ZrSi2 in P6222 | r2SCAN+rVV10 | net magnetic moment: 0.00 μB per atom
HfSb2 in I4/mcm, (312) surface | r2SCAN+rVV10 | work function: 4.74 eV